Computed values

When R-3m Sb2Te3(0001) on Cc Cu2SiS3(010) is calculated with r2SCAN+rVV10, the work of separation is 0.249 J/m², the shortest distance across is 2.75 Å and the interface dipole is -0.749 eV.
When hexagonal InGaO3 (11-20) on top of loellingite FeAs2 (101), fit 2 is calculated with r2SCAN+rVV10, the work of separation is 1.51 J/m², the shortest distance across is 1.90 Å and the interface dipole is -0.997 eV.
We ran r2SCAN+rVV10 on Ni(001) on HfO2(101) (tetragonal zirconia structure) (remark: this method failed a lab check: a work of adhesion's change between two substrates) and found that its work of separation is 1.66 J/m², its work of adhesion (at most twice the metal's surface energy) is 1.66 J/m² and its contact angle is 115 degrees.
When scheelite-structured PbWO4 (101) with a Cu (001) overlayer is calculated with r2SCAN+rVV10 (remark: this method failed a lab check: a work of adhesion's change between two substrates), the work of separation is 0.720 J/m², the work of adhesion (at most twice the metal's surface energy) is 0.722 J/m² and the contact angle is 130 degrees.
We ran r2SCAN+rVV10 on hexagonal CdS (10-10) on top of cubic Mg2Ge (110) and found that its work of separation is 0.764 J/m², its shortest distance across is 2.40 Å and its interface dipole is 0.905 eV.
When monoclinic Nb2O5 (100) on top of tetragonal RbAgO (110), fit 2 is calculated with r2SCAN+rVV10, the work of separation is 1.13 J/m², the shortest distance across is 2.14 Å and the interface dipole is 4.42 eV.
When F-43m ZnTe(100) on Fm-3m PbS(100) is calculated with r2SCAN+rVV10, the work of separation is 0.629 J/m², the shortest distance across is 2.36 Å and the interface dipole is 0.858 eV.
When cubic GaAs (111)A on top of trigonal La2O3 (0001), fit 2 is calculated with r2SCAN+rVV10, the work of separation is 1.24 J/m², the shortest distance across is 2.01 Å and the interface dipole is 1.40 eV.
We ran r2SCAN+rVV10 on cubic ScAs (100) on top of cubic TaN (100) and found that its work of separation is 1.48 J/m², its shortest distance across is 2.24 Å and its contact potential is 1.24 eV.
We ran r2SCAN+rVV10 on orthorhombic PtGe (101) on top of bcc W (110) and found that its work of separation is 4.00 J/m², its shortest distance across is 2.60 Å and its contact potential is -0.0245 eV.
We ran r2SCAN+rVV10 on Fm-3m InTe(100) on P63/mmc Tm(10-11) and found that its work of separation is 2.44 J/m², its shortest distance across is 2.95 Å and its contact potential is 1.16 eV.
We ran r2SCAN+rVV10 on Pm-3m Ca3PN(110) on Pnma Ca3AsN(100) and found that its work of separation is 2.10 J/m², its shortest distance across is 2.37 Å and its interface dipole is -0.111 eV.